Calculated properties

With r2SCAN+rVV10, we obtain for the etch step *Al + *NH2 + HCl(g) → *Al-Cl + NH3(g) (HCl turning NH2 into NH3) on AlN(0001) surface with three quarters of its outermost Al atoms capped by NH$_2$ and the remainder by NH$_3$ (1.00 nm² slab model) (remark: other bonds change too; the polar slab has an unscreened field) a bond length d_Al–Cl in the product for the bond formed in the reaction of 2.20 Å.
With PBEsol on HSE06 geometries, we obtain for interstitial Ta (Ta$_\text{i}$) in Si (charge +1, spin 1, about C3v symmetry, nucleus: Si with 4 Si at 2.33 to 2.44 Å and 1 Ta at 2.49 Å, 2.49 Å from the atom with the most spin, mean of 3 alike) (remark: the ground state is unsure; sensitive to the k-mesh) a spin density integrated over the atom's Voronoi cell of 0.050 electrons.